We ran GGA-PBE on Nb₂Li₁₆N₈O (#148) (biaxially strained by +0.75% in the (112̄0) plane) and found that its strain along the (112̄0) plane normal is -0.436 %.

When 18H-carborundum (biaxially strained by -1% in the (112̄0) plane) is calculated with GGA-PBEsol, the strain along the (112̄0) plane normal is 0.370 %.

When PbHgTi₄C₂ (#187) (biaxially strained by +1% in the (112̄0) plane) is calculated with GGA-PBEsol, the strain along the (112̄0) plane normal is -0.490 %.

We ran GGA-PBEsol on NbNaS₂ (#194) (biaxially strained by +1.5% in the (112̄0) plane) and found that its strain along the (112̄0) plane normal is -0.722 %.

When ZrCl3 (P63/mcm) (-1% biaxial strain in the (11-20) plane) is calculated with PBE+D3(BJ), the strain along the (112̄0) plane normal is 0.478 %.

We ran GGA-PBE on Al₃AsSb₂ (#156) (biaxially strained by +3% in the (112̄0) plane) and found that its strain along the (112̄0) plane normal is -1.571 %.

When SnIn (#194) (biaxially strained by +1% in the (112̄0) plane) is calculated with GGA-PBEsol, the strain along the (112̄0) plane normal is -1.552 %.

We ran r²SCAN on indium sesquioxide (In₂O₃) (#152) (biaxially strained by +0.5% in the (112̄0) plane) and found that its strain along the (112̄0) plane normal is -0.463 %.

When CrInO₃ (#161) (biaxially strained by -1% in the (112̄0) plane) is calculated with GGA-PBE, the strain along the (112̄0) plane normal is 0.852 %.

When NbAlCd₂S₆ (#146) (biaxially strained by -0.75% in the (112̄0) plane) is calculated with GGA-PBE, the strain along the (112̄0) plane normal is 0.548 %.

When Al₂PBi (#156) (biaxially strained by +0.8% in the (112̄0) plane) is calculated with GGA-PBEsol, the strain along the (112̄0) plane normal is -0.554 %.

When AlGa₂P₂N (#156) (biaxially strained by -1.5% in the (112̄0) plane) is calculated with GGA-PBEsol, the strain along the (112̄0) plane normal is 1.168 %.

We ran GGA-PBEsol on ordered InP₀.₅Sb₀.₅ (#156) (biaxially strained by +0.5% in the (112̄0) plane) and found that its strain along the (112̄0) plane normal is -0.397 %.

We ran GGA-PBEsol on rhombohedral germanium monotelluride (biaxially strained by +0.8% in the (112̄0) plane) and found that its strain along the (112̄0) plane normal is -0.356 %.

When TiMo3CN3 (P3m1) (-2.25% biaxial strain in the (11-20) plane) is calculated with r²SCAN, the strain along the (112̄0) plane normal is 1.655 %.

When molybdenum diboride (MoB₂) (#194) (biaxially strained by +3% in the (112̄0) plane) is calculated with GGA-PBEsol, the strain along the (112̄0) plane normal is -1.450 %.